DFT results

C6H14P4O4Te2 in P-1, triclinic, -1.2% biaxial strain in the (001) plane
functional: optB88-vdW
computed lowest direct band-gap energy E_dir: 0.676 eV

Mg2HfGeO6 in R3
functional: HSE06+BSE
refractive index at 589 nm including excitonic effects: 2.008

InAsSTe2 in Imm2, orthorhombic
functional: HSE06 hybrid DFT
remark: doubtful
average DOS within approximately ±0.2 eV of the Fermi level: 0.242 states/eV per atom

AuAlS2 in P42/m
functional: r2SCAN meta-GGA
K0: 12 GPa